Calculated properties

We ran LDA on a neutral V(Cu) center (8-fold site) in CaCu5-type YCu5 (space group P6/mmm, no. 191) (36 atoms/cell) and found that its density of states within about 0.4 eV of the Fermi level is 0.509 states/eV per atom.
When a neutral V(Ta) center in tantalum tungsten telluride (TaWTe4) (space group P-6m2, no. 187) (24 atoms/cell) is calculated with rev-vdW-DF2 (remark: doubtful), the density of states within about 0.4 eV of the Fermi level is 0.307 states/eV per atom.
We ran r²SCAN on Al1 As3 In5 P3 (space group Cm, no. 8) and found that its hole mass (harmonic mean over directions) is 0.144 m_e and its energy of mixing from In2PAs and Al2PAs in the Cm structure is 16.71 meV/atom.
We ran HSE06@PBE on a (0 1 0) slab of ordered Hf0.5Zr0.5O2 (space group P2_1/m, no. 11) (3.6 Å thick layer) and found that its ionization energy is 7.39 eV.
We ran PBE on an isolated sheet of ordered GaTe0.5S0.5 (remark: doubtful) and found that its ionization energy is 4.92 eV.
We ran LDA on WC-type tantalum mononitride and found that its density of states within about 0.4 eV of the Fermi level is 0.061 states/eV per atom.
When a (10-10) slab of 6H-zinc sulphide (7.6 Å thick layer) is calculated with PBEsol, the surface energy is 0.87 J/m2.
We ran PBEsol on a (1 1 0) slab of yttrium scandium nitride (Y2Sc3N5) (space group I4/mmm, no. 139) (9.3 Å thick layer) and found that its work function is 3.25 eV.
We ran HSE06 on a (11-20) slab of C1 Ca1 F1 K1 O3 (space group P-6m2, no. 187) (5.2 Å thick layer) and found that its ionization energy is 6.87 eV.
When a sheet of Bi2Sb2SeSTe4 is calculated with PBEsol, the energy of mixing from BiSbSeTe2 and BiSbSTe2 as such sheets is 1.003 meV/atom.
When a neutral V(Nb) center in Nb-Ir compound Nb3Ir (space group Pm-3n, no. 223) (32-atom host supercell, Ir-rich regime) is calculated with PBEsol, the formation energy is 2.69 eV.
When a neutral V(Si) center (site 4 of 5) in ordered W0.75Mo0.25Ge0.25Si1.75 (space group Pmm2, no. 25) (24-atom host supercell, chemical potentials taken from the elemental phases) is calculated with PBE (remark: doubtful: it includes the strain energy of another functional's geometry), the formation energy is 2.61 eV.
We ran PBEsol on a (11-20) slab of C2 Si1 Ti1 (space group P3m1, no. 156) (6.5 Å thick layer) and found that its surface energy is 2.10 J/m2.
When a (10-10) slab of hcp lanthanum (9.5 Å thick layer) is calculated with r²SCAN, the density of states within about 0.2 eV of the Fermi level is 1.749 states/eV per atom.
When a (1 0 0) slab of gallium aluminum phosphide (Ga2AlP3) (space group Imm2, no. 44) (5.8 Å thick layer) is calculated with PBEsol, the mean distance to the nearest neighbour is 2.337 Å, the distance between the film's outermost nuclei is 4.269 Å and the shortest distance between two atoms is 2.318 Å.
When a (1 1 0) slab of Cu1 Ni1 S2 Se2 (space group P2/m, no. 10) (8.7 Å thick layer) is calculated with PBE, the density of states within about 0.2 eV of the Fermi level is 0.590 states/eV per atom.